Computed values

Zn(NO₃)₂ [R3] was studied in r2SCAN+rVV10, where its bulk over shear modulus equals 1.99, its longitudinal sound speed equals 4.51 km/s, its transverse sound speed equals 2.48 km/s, its mean sound speed equals 2.76 km/s, its Debye temperature equals 375 K and its minimum lattice thermal conductivity equals 1.1 W/(m K).
Within r2SCAN, SrAg2F4 [C2/m] is found to have a bulk over shear modulus of 3.47, a longitudinal sound speed of 2.35 km/s, a transverse sound speed of 1.07 km/s, a mean sound speed of 1.21 km/s, a Debye temperature of 137 K and a minimum lattice thermal conductivity of 0.36 W/(m K).
Sr3AsP [P21/c] was studied in r2SCAN+rVV10, where its bulk over shear modulus equals 1.76, its longitudinal sound speed equals 4.12 km/s, its transverse sound speed equals 2.34 km/s, its mean sound speed equals 2.61 km/s, its Debye temperature equals 246 K and its minimum lattice thermal conductivity equals 0.49 W/(m K).
Within r2SCAN, Sc₅Ru₆Sn [Cmmm] (remark: metallic, and in good metals electrons carry most of the heat) is found to have a bulk over shear modulus of 2.35, a longitudinal sound speed of 5.59 km/s, a transverse sound speed of 2.91 km/s, a mean sound speed of 3.26 km/s, a Debye temperature of 383 K and a minimum lattice thermal conductivity of 0.99 W/(m K).
Pt₂CuGe [Cmcm] was studied in r2SCAN (remark: metallic, and in good metals electrons carry most of the heat), where its bulk over shear modulus equals 3.49, its longitudinal sound speed equals 4.23 km/s, its transverse sound speed equals 1.93 km/s, its mean sound speed equals 2.17 km/s, its Debye temperature equals 261 K and its minimum lattice thermal conductivity equals 0.74 W/(m K).
Within r2SCAN, YFe₄Si [Cmmm] (remark: metallic, and in good metals electrons carry most of the heat) is found to have a bulk over shear modulus of 1.60, a longitudinal sound speed of 6.03 km/s, a transverse sound speed of 3.52 km/s, a mean sound speed of 3.91 km/s, a Debye temperature of 476 K and a minimum lattice thermal conductivity of 1.2 W/(m K).
CsCu₄Se₃ [P4/mmm] was studied in r2SCAN (remark: metallic, and in good metals electrons carry most of the heat), where its bulk over shear modulus equals 2.63, its longitudinal sound speed equals 3.25 km/s, its transverse sound speed equals 1.63 km/s, its mean sound speed equals 1.83 km/s, its Debye temperature equals 197 K and its minimum lattice thermal conductivity equals 0.48 W/(m K).
Within r2SCAN, KNa₂P₃O₆N₃H₃·2H₂O [P1̄] is found to have a bulk over shear modulus of 1.94, a longitudinal sound speed of 4.89 km/s, a transverse sound speed of 2.70 km/s, a mean sound speed of 3.01 km/s, a Debye temperature of 409 K and a minimum lattice thermal conductivity of 1.2 W/(m K).
FeCoCuGe₂ [Pmma] was studied in r2SCAN (remark: metallic, and in good metals electrons carry most of the heat), where its bulk over shear modulus equals 1.79, its longitudinal sound speed equals 5.30 km/s, its transverse sound speed equals 3.00 km/s, its mean sound speed equals 3.33 km/s, its Debye temperature equals 420 K and its minimum lattice thermal conductivity equals 1.1 W/(m K).
Within r2SCAN, ScHf₂NbC₄ [P2/m] (remark: metallic, and in good metals electrons carry most of the heat) is found to have a bulk over shear modulus of 1.31, a longitudinal sound speed of 7.24 km/s, a transverse sound speed of 4.45 km/s, a mean sound speed of 4.91 km/s, a Debye temperature of 637 K and a minimum lattice thermal conductivity of 1.7 W/(m K).
Within r2SCAN+rVV10, InSb₃Se₆ [P2₁/m] is found to have a bulk over shear modulus of 1.61, a longitudinal sound speed of 2.93 km/s, a transverse sound speed of 1.71 km/s, a mean sound speed of 1.90 km/s, a Debye temperature of 187 K and a minimum lattice thermal conductivity of 0.39 W/(m K).
Within r2SCAN, Ba₄SrCa₈ [R3̄m] (remark: metallic, and in good metals electrons carry most of the heat) is found to have a bulk over shear modulus of 1.80, a longitudinal sound speed of 3.07 km/s, a transverse sound speed of 1.74 km/s, a mean sound speed of 1.93 km/s, a Debye temperature of 156 K and a minimum lattice thermal conductivity of 0.27 W/(m K).
Within r2SCAN, La₄Zn₃O₉ [Pnma] is found to have a bulk over shear modulus of 2.14, a longitudinal sound speed of 5.11 km/s, a transverse sound speed of 2.74 km/s, a mean sound speed of 3.06 km/s, a Debye temperature of 379 K and a minimum lattice thermal conductivity of 1.0 W/(m K).
Within r2SCAN, NiSbAs [Pmn2₁] (remark: metallic, and in good metals electrons carry most of the heat) is found to have a bulk over shear modulus of 2.01, a longitudinal sound speed of 4.88 km/s, a transverse sound speed of 2.67 km/s, a mean sound speed of 2.97 km/s, a Debye temperature of 334 K and a minimum lattice thermal conductivity of 0.81 W/(m K).
Within r2SCAN, FeAsO [P2₁/c] (remark: metallic, and in good metals electrons carry most of the heat) is found to have a bulk over shear modulus of 2.31, a longitudinal sound speed of 5.07 km/s, a transverse sound speed of 2.66 km/s, a mean sound speed of 2.97 km/s, a Debye temperature of 375 K and a minimum lattice thermal conductivity of 1.0 W/(m K).
Within r2SCAN, Ca₂MnCu₃As₄ [P4̄m2] (remark: metallic, and in good metals electrons carry most of the heat) is found to have a bulk over shear modulus of 2.31, a longitudinal sound speed of 4.73 km/s, a transverse sound speed of 2.47 km/s, a mean sound speed of 2.77 km/s, a Debye temperature of 314 K and a minimum lattice thermal conductivity of 0.78 W/(m K).
Ca₂AgZnN [P2₁/m] was studied in r2SCAN (remark: metallic, and in good metals electrons carry most of the heat), where its bulk over shear modulus equals 2.61, its longitudinal sound speed equals 4.17 km/s, its transverse sound speed equals 2.10 km/s, its mean sound speed equals 2.36 km/s, its Debye temperature equals 259 K and its minimum lattice thermal conductivity equals 0.64 W/(m K).
Ba3Lu2O5Te [P4/mmm] was studied in r2SCAN, where its bulk over shear modulus equals 1.80, its longitudinal sound speed equals 4.28 km/s, its transverse sound speed equals 2.42 km/s, its mean sound speed equals 2.69 km/s, its Debye temperature equals 293 K and its minimum lattice thermal conductivity equals 0.68 W/(m K).
Within r2SCAN, FeRh4Zn2Ge [P4/mmm] (remark: metallic, and in good metals electrons carry most of the heat) is found to have a bulk over shear modulus of 2.23, a longitudinal sound speed of 5.70 km/s, a transverse sound speed of 3.02 km/s, a mean sound speed of 3.37 km/s, a Debye temperature of 423 K and a minimum lattice thermal conductivity of 1.2 W/(m K).
Within r2SCAN+rVV10, PtSe₂ [R3̄m] is found to have a bulk over shear modulus of 1.84, a longitudinal sound speed of 2.93 km/s, a transverse sound speed of 1.65 km/s, a mean sound speed of 1.83 km/s, a Debye temperature of 195 K and a minimum lattice thermal conductivity of 0.44 W/(m K).
Within r2SCAN, LaZrNi₈B₂ [P6/mmm] (remark: metallic, and in good metals electrons carry most of the heat) is found to have a bulk over shear modulus of 2.16, a longitudinal sound speed of 5.90 km/s, a transverse sound speed of 3.16 km/s, a mean sound speed of 3.52 km/s, a Debye temperature of 456 K and a minimum lattice thermal conductivity of 1.3 W/(m K).
Within r2SCAN+rVV10, OsC4O4Cl2 [C2/c] is found to have a bulk over shear modulus of 1.70, a longitudinal sound speed of 2.57 km/s, a transverse sound speed of 1.47 km/s, a mean sound speed of 1.64 km/s, a Debye temperature of 189 K and a minimum lattice thermal conductivity of 0.46 W/(m K).
Within r2SCAN+rVV10, C25H24AgN8O3P [P1] is found to have a bulk over shear modulus of 2.76, a longitudinal sound speed of 3.35 km/s, a transverse sound speed of 1.65 km/s, a mean sound speed of 1.86 km/s, a Debye temperature of 255 K and a minimum lattice thermal conductivity of 0.79 W/(m K).
MnIrS₃ [R3̄] was studied in r2SCAN (remark: metallic, and in good metals electrons carry most of the heat), where its bulk over shear modulus equals 2.41, its longitudinal sound speed equals 4.98 km/s, its transverse sound speed equals 2.57 km/s, its mean sound speed equals 2.88 km/s, its Debye temperature equals 331 K and its minimum lattice thermal conductivity equals 0.84 W/(m K).